Compound; Symmetry; Case; Functional; Density of states within about 0.4 eV of the Fermi energy [states/eV per atom]; Strain energy per atom [meV/atom]; Uniaxial tensile stress (negative in compression) [GPa]
Al₇Nb₂Ni₂Ta; Cm, No. 8; -1.5% uniaxial strain along [010]; DFT-PBEsol; 0.604; 2.878; -4.157